Simulation summary

rev-vdW-DF2 run on C(CH2CH3)CH2CH2CH2CH ring adsorbed on Ir(211) finished: shortest C-Ir distance (adsorbate C, surface Ir) = 2.15 angstrom, shortest H-Ir distance (adsorbate H, surface Ir) = 1.91 angstrom, longest C-C bond length in the adsorbate = 1.54 angstrom, C–H bond distance in the adsorbate = 1.18 angstrom